DFT results

Crystal; Symmetry; System; Functional; Result
Ba2SnIn; Cm; -4.5% uniaxial strain along [100]; DFT (r2SCAN); "density of states N(E) averaged over approximately E_F ± 0.2 eV 0.657 states/eV per atom; ⟨v_F⟩ 3.665 10⁵ m/s; elastic strain energy 11.18 meV atom⁻¹; tension-positive uniaxial stress -1.616 GPa"
Co3NiAl2; Cm; +0.8% biaxial strain in the (100) plane; HSEsol; "density of states N(E) averaged over approximately E_F ± 0.2 eV 0.255 states/eV per atom; spin polarisation of the electronic states near the Fermi level -15.77 %; largest atomic spin magnetic moment 1.788 μB"
Cu4 Hg5 Mn1; P4/mmm; under biaxial strain of -2.4% in the (001) plane; OFR2; "density of states N(E) averaged over approximately E_F ± 0.2 eV 0.351 states/eV per atom; spin polarisation of the electronic states near the Fermi level -16.10 %; largest atomic spin magnetic moment 3.958 μB"
6R-tantalum diselenide; -; under biaxial strain of -1% in the (0001) plane; BEEF-vdW; density of states N(E) averaged over approximately E_F ± 0.2 eV 0.628 states/eV per atom